First-principles data

Within r2SCAN on r2SCAN+rVV10 geometries, a surface N atom (bonded to 3 Ga, and to Al of the adsorbate; level with the adsorbate-free surface's top heavy atom; one of 2 alike) beside intact adsorbed AlCl3 on bare GaN(10-10) (coverage 1.01 per nm²) (remark: at best metastable, as a reacted form is lower) is found to have a Bader charge of N (ground state) of -1.72 e and a Bader charge of N (with the core hole, counting its charge) of -1.41 e.

Within harmonic transition-state theory on r2SCAN+rVV10//rev-vdW-DF2, the surface reaction H2(ads) → 2 H(ads) on Rh(211) with 2.2 preadsorbed EtCp ligands per nm² (A = 1.78 nm²) (remark: the same calculation in rev-vdW-DF2 missed its lab check on clean surfaces' barriers; the layer rearranges into a higher form than its reference, and a lower one may exist; the search may have missed a lower arrangement of the layer; the slab's lower magnetic state isn't used) is found to have a log10 of the backward rate constant in s⁻¹ (300 °C, per site at unit coverages) of 5.0 and a log10 of the reaction probability per collision from the gas (300 °C, if the layer doesn't block it) of -0.2.

Within HSE06 on r2SCAN geometries, a Ga atom (bonded to 5 O; to 4 O without the defect; 3.73 Å from the defect) at an O vacancy with one H 2.9 Å away (charge -1; as H on metal; the missing O was bonded to 2 In and 2 Ga; the metals nearest to the vacant site are Zn at 0.9 Å, In at 2.2 Å, In at 2.4 Å, Ga at 2.6 Å and Zn at 3.4 Å) in a-InGaZnO (In:Ga:Zn = 2:3:1) (remark: such values missed their lab check; a learned potential made the glass; metals trap two of the electrons, and in HSE06 such forms are almost never as stable as charge +1) is found to have a quadrupole coupling C_Q of ⁷¹Ga of 17.8 MHz.

Within hybrid DFT (HSE06), Hf-site Ti complexed with a Hf monovacancy in hafnon (HfSiO4) (charge -1, spin 1/2, about C1 symmetry, nucleus: Hf with 8 O at 1.97 to 2.36 Å, 2.36 Å from the atom with the most spin) (remark: this charge is never the stable one; the isotropic part lacks core polarization) is found to have an isotropic ¹⁷⁷Hf hyperfine coupling a of -12.7 MHz and an axial ¹⁷⁷Hf hyperfine coupling b (A∥ = a + 2b) of -0.43 MHz.

Within transition-state theory on r2SCAN+rVV10, a single Co adatom on one pseudomorphic layer of Pt grown on Ir(111) (remark: not checked against measurements; the added element's arrangement is assumed; only a scale, as the barrier is under 3 kT) is found to have a rate per path of hopping in the easiest direction (250 °C) of 5.7e+10 s⁻¹ and a rate per path of hopping in the easiest direction (400 °C) of 1.1e+11 s⁻¹.

An O atom (bonded to 3 Ga at 1.84 to 1.99 Å) in a-GaZnO (Ga:Zn = 1:1) (defect-free, melt-quenched sample 7) was studied in HSE06 on r2SCAN geometries (remark: such values missed their lab check; a learned potential made the glass), where its quadrupole coupling C_Q of ¹⁷O equals 4.24 MHz.

the gas-phase formation of WH2F4 and HF from WHF5 and H2 by protonolysis was studied in PW6B95-D3(BJ)//ωB97X-D3(BJ) (remark: the same calculation in ωB97M-V missed its lab check on activation energies), where its activation enthalpy at 298 K (from separated reactants, singlet path) equals 107.9 kJ/mol.

Within r2SCAN-D4//ωB97X-D3(BJ), the gas-phase formation of Al(NH2)3 and HF from Al(NH2)2F and NH3 by protonolysis is found to have a reaction enthalpy at 298 K of 106.5 kJ/mol.

the step Al(N,N'-dimethylacetamidinate)* → Al* + N,N'-dimethylacetamidinate* on Co(0001) (Me-amd: N,N'-dimethylacetamidinate) was studied in optB88-vdW//rev-vdW-DF2 (remark: the same calculation in rev-vdW-DF2 missed its lab check), where its activation barrier from the adsorbed reactant equals 1.06 eV.

An O atom (bonded to 1 In and 3 Zn; 3.15 Å from the defect) at an O vacancy (charge 0; the missing O was bonded to 2 In and 1 Zn; nearest metals Zn at 1.6 Å, In at 1.7 Å, In at 1.8 Å, In at 3.3 Å and Zn at 3.6 Å) in a-InZnO (In:Zn = 1:2) was studied in DFT (r2SCAN) (remark: such values missed their lab check; a learned potential made the glass), where its quadrupole coupling C_Q of ¹⁷O equals 2.29 MHz and its field-gradient asymmetry η equals 0.45.

the reaction AlH3(N(CH3)3)* → AlH3* + N(CH3)3* on Al-terminated γ-TiAl(110) precovered with 8.8 Cl per nm² (A = 1.37 nm²) was studied in harmonic transition-state theory on rev-vdW-DF2 (remark: this method missed its lab check on clean surfaces' barriers; the layer has a lower arrangement that the search missed; the surface itself rearranges; counts from the reactant's rearranged layer; the search may have missed a lower arrangement of the layer; may include a further rebuilding of the surface; the layer is metastable; only an estimate, as no saddle converged; may be too fast, as any rise to the separated fragments isn't counted), where its log10 of the reaction probability per collision from the gas (300 °C, if the layer doesn't block it) equals 0.0.

A Zn atom (neighbours O at 1.89, 1.92 and 1.97 Å; nearest metal Zn at 2.82 Å; 2.06 Å from the defect) at an O vacancy (charge +2; the missing O was bonded to 4 Zn; nearest metals Zn at 2.1 Å, Zn at 2.4 Å, Zn at 2.6 Å, Zn at 3.0 Å and Ga at 3.2 Å) in a-GaZnO (Ga:Zn = 1:5) was studied in DFT (r2SCAN) (remark: not checked against measurements; a learned potential made the glass; includes a lasting rearrangement of the glass; without the cell's charged background, about 0.2 eV higher per unit of positive charge; with the core hole its sign may differ), where its initial-state Zn 1s binding-energy shift (relative to its element's mean in the defect-free film) equals 1.08 eV and its initial-state Zn 1s binding-energy shift (relative to the same atom without the defect) equals 1.26 eV.

Within PBEsol on HSE06 geometries, Ge-site Y in α-quartz GeO2 [P3121, #152] (charge +1, spin 1, about C1 symmetry, nucleus: Ge with 4 O at 1.72 to 1.81 Å, 4.04 Å from the atom with the most spin) (remark: a lower, rearranged state exists; the ground state is unsure) is found to have a quadrupole coupling eQVzz/h of ⁷³Ge of -22.3 MHz and a net spin on the atom (in its Voronoi cell) of -0.007 electrons.

Within r2SCAN+rVV10, an O atom (in C12H28HfO4; bonded to C and Hf; one of 3 alike) of reacted Hf(OiPr)4 (split into C9H21HfO3 (on O) and C3H7O (on Si)) on amorphous SiO2 with 4.1 Si-CH3 per nm² (coverage 0.34 per nm²) (remark: one small patch, and a learned potential made the glass; other products may be lower) is found to have a bond length O-C of 1.41 Å, a bond length O-Hf of 1.95 Å and a height above the adsorbate-free surface's top heavy atom of 2.1 Å.

An O atom (bonded to 3 In; 2.58 Å from the defect) at an O vacancy with one H 4.0 Å away (charge -1; as H on metal; the missing O was bonded to 1 In, 1 Ga and 1 Zn; the metals nearest to the vacant site are Ga at 1.4 Å, In at 1.7 Å, Zn at 2.2 Å, Zn at 3.3 Å and In at 3.5 Å) in amorphous form of InGaZnO4 was studied in DFT (r2SCAN) (remark: not checked against measurements; a learned potential made the glass; metals trap two of the electrons, and in HSE06 such forms are almost never as stable as charge +1; without the cell's charged background, about 0.2 eV higher per unit of positive charge; with the core hole its sign may differ), where its initial-state O 1s binding-energy shift (relative to its element's mean in the defect-free film) equals -0.39 eV and its initial-state O 1s binding-energy shift (relative to the same atom without the defect) equals -0.19 eV.

polar orthorhombic (Pca21) HfO2 with Ba on 3.12% of the cation sites and W on 3.12% of the cation sites (stress-free, one quasi-random Hf30BaWO64 cell, single domain, axis 1 the long one and 3 along the polarization as counted from fluorite) was studied in DFT (PBEsol) (remark: not checked against measurements), where its elastic constant C11 equals 329 GPa, its elastic constant C22 equals 372 GPa, its elastic constant C33 equals 352 GPa, its elastic constant C23 equals 130 GPa, its elastic constant C13 equals 100 GPa and its elastic constant C12 equals 134 GPa.

Within rev-vdW-DF2, the band of the scissor of NH2 bonded to Si (4 modes per cell) at the reacting site before the step Ru(chd)(CO)3 → Ru(chd)(CO)2* + CO (chd = 1,3-cyclohexadiene) on β-Si3N4(0001) functionalized with NH2 at 6.0/nm² and NH at 6.0/nm² (simulation cell of 1.5 nm²) (remark: not checked against measurements) is found to have an infrared intensity (per cell, field normal to the surface) of 120 km/mol.

Within transition-state theory on r2SCAN+rVV10 with PBEsol's prefactor, one Nb adatom at the triangular-microfaceted B step of the Pt(111) surface (remark: this method missed its lab check on barriers; the adatom is metastable, as it's lower once it enters or rearranges the surface; the slab's magnetism may be an artefact) is found to have a rate per path of hopping on the terrace (25 °C) of 1.2e+09 s⁻¹, a rate per path of hopping on the terrace (100 °C) of 6.2e+09 s⁻¹, a rate per path of hopping on the terrace (250 °C) of 4e+10 s⁻¹ and a rate per path of hopping on the terrace (400 °C) of 1.1e+11 s⁻¹.

a near-interface Si dangling bond with three Si back-bonds at Al2O3/Si(001) (0.5 Å into the Si from interface 2, the lower (001) face of Si against Al2O3, total charge 0, reaction: Si-H + HF → Si-F + H2) was studied in r2SCAN+rVV10 (remark: one path at one site in one model; not checked against measurements), where its energy of the initial state relative to the neutral passivated site alone and HF in the gas equals -0.37 eV, its energy of the transition state relative to the neutral passivated site alone and HF in the gas equals 0.93 eV, its energy of the final state relative to the neutral passivated site alone and HF in the gas equals -0.88 eV and its reaction energy from separated reactants to separated products equals -1.11 eV.

Within ωB97M-V//r2SCAN+rVV10, the reaction Sc(C2H5)2* + F* + C2H6(g) → Sc(C2H5)3* + HF(g) at a top Sc atom (originally bonded to 5 F) on ScF3(100) at its fivefold site (cell area 1.62 nm²) (remark: not checked against measurements; includes a rearrangement of the surface) is found to have a reaction energy of the ligand's uptake of 3.20 eV.

Zr-site Sr complexed with Zr-site Ta in monoclinic ZrO2 [P21/c, #14] (charge 0, spin 1/2, about C1 symmetry, nucleus: Zr with 7 O at 2.04 to 2.31 Å, 3.91 Å from the atom with the most spin) was studied in DD-PBE0 on HSE06 geometries (remark: this charge is never the stable one), where its net spin on the atom (in its Voronoi cell) equals 0.006 electrons.

gaseous SiF(OEt) (name: ethoxofluorosilicon) was studied in binary-encounter-Bethe (BEB) theory on G0W0 levels//ωB97X-D3(BJ) (remark: not checked against measurements), where its total electron-impact ionization cross section at 100 eV equals 11.2 Å², its total electron-impact ionization cross section at 200 eV equals 9.18 Å², its total electron-impact ionization cross section at 500 eV equals 5.55 Å² and its total electron-impact ionization cross section at 1000 eV equals 3.40 Å².

the reaction HCl* → Cl* + H* on Si-terminated Mo3Si(110) precovered with 11.8 N per nm² (A = 1.35 nm²) was studied in r2SCAN+rVV10//rev-vdW-DF2 (remark: the same calculation in rev-vdW-DF2 missed its lab check on clean surfaces' barriers; the surface itself rearranges; the layer rearranges into a lower form than its reference; an adsorbed state may be short-lived; the layer has a lower arrangement that the search missed; counts from the reactant's rearranged layer; the top may be too high, as its layer is in a higher form than the reactant's; may include a further rebuilding of the surface; the barrier may be far too high, as the top wasn't joined to the reactant; no saddle, as the path falls straight to the products), where its energy of the proposed path's top above the adsorbed reactant equals 0.40 eV.

Within DFT (r2SCAN), W on the Al site at the CSL interface between Al-terminated θ-CuAl2(001) and O-terminated α-quartz SiO2(0001) (substitutional on Al (3.2 Å from the interface plane, one solute per 1.08 nm²), 3:5 commensurate cells, misorientation 15°, SiO2 strains 3.5% and -0.4%) (remark: not checked against measurements; an idealized interface, with no sites tried inside the SiO2; the partner has distorted) is found to have a segregation energy from a substitutional site in bulk CuAl2 (negative if bound) of -0.13 eV.

Within DFT (r2SCAN), In on Al's site at the perfect basal screw dislocation in AlN [P63mc] (Burgers vector 1/3⟨11-20⟩, line along ⟨11-20⟩, core structure: shuffle set, in the middle of a six-membered ring, one defect per 12.4 Å of line) (remark: this method missed its lab check in Si) is found to have a binding energy to the dislocation (positive if they attract, charge 0) of 1.10 eV.

solid C3H6NSb (SMILES [CH3][Sb]([CH3])[C]#N) (molecular crystal, space group C2/c, Z = 4 in the primitive cell) was studied in rev-vdW-DF2 (remark: this method missed its lab check on differences between like compounds; probably too high, as the crystal has no thermal expansion or disorder), where its sublimation entropy at 298 K and 1 bar equals 186 J/(mol K).

Within optB88-vdW//rev-vdW-DF2, the reaction H2* → 2 H* on Si-precovered (11.8 nm⁻²), Si-terminated TaSi2(10-12) (A = 1.53 nm²) (remark: the same calculation in rev-vdW-DF2 missed its lab check on clean surfaces' barriers) is found to have an activation barrier from the adsorbed reactant of 0.68 eV, a reverse activation barrier from the separately adsorbed products of 1.78 eV and an energy of the transition state relative to the gas-phase reactant of 0.58 eV.

Within DD-PBE0 on HSE06 geometries, C-site Cl complexed with Si-site Ti in 4H-SiC (4H polytype, q = 0, S = 1/2, kk configuration on C and Si sites, near-Cs symmetry) (remark: the ground state is unsure) is found to have a net spin on all the C atoms of 0.12 electrons, a net spin on all the Cl atoms of 0.03 electrons, a net spin on all the Si atoms of 0.13 electrons and a net spin on all the Ti atoms of 0.72 electrons.

Al-site Fe in gallium aluminum antimonide (GaAlSb2) [P-4m2, #115] (atomically ordered alloy) was studied in r2SCAN+rVV10 with HSE06 band edges (remark: spin-orbit coupling matters here, and is left out; less sure for a partly filled d or f shell; this method missed its lab check), where its transition level above valence band (0/-1) equals 0.51 eV and its transition level below conduction band (0/-1) equals 0.58 eV.

A Si atom (bonded to 1 H at 1.65 Å, 3 Si at 2.32 to 2.34 Å and 1 Ge at 2.58 Å; bonded to the added H; 6.6 Å into the Si0.5Ge0.5 from the interface) at interstitial H (charge -1; 7.5 Å into the Si0.5Ge0.5 from the interface) in a stack of pseudomorphic Si0.5Ge0.5 on Si(001) was studied in HSE06 ΔSCF (remark: atoms' shifts narrowly missed their lab check; one small model of the interface; the frozen core made Si's shifts 12% too large in test molecules), where its core-level Si 2p binding-energy shift (relative to the same atom without the defect) equals -0.44 eV.

Within r2SCAN+rVV10, a bilayer of GaSe-type Ga2SSe (S-Ga-Ga-Se from the bottom) on ZrS2 sliding from AbC AbbA to AbC BccB stacking (site order bottom to top, uppercase = anion, coherently strained layers) (remark: not checked against measurements; the shear stress is rough) is found to have a peak interlayer shear stress (out of AbC AbbA stacking) of 391 MPa.

Within B3LYP-D4/C-PCM, the third transition state in the aqueous oxidation of the Si-Ge bond of Si(OH)3-GeH3 (a cluster model of SiGe) by H2O2 with F⁻ (3 further explicit waters, etchant at 1 mol/L, its parts already together, multistep oxidation; at this point: Ge-O forms, O-O breaks and H transfer) is found to have a Si-Ge distance (bond to the leaving group) of 4.391 Å and a magnitude of the imaginary frequency of 498 cm-1.